Simulation summary

r2SCAN+rVV10 gives the (110) surface of SnO (Cmce) (ending in O over Sn, pattern: 1 of 2 that end so) an outward shift δz of outer O atoms with respect to mid-slab of -0.18 angstrom.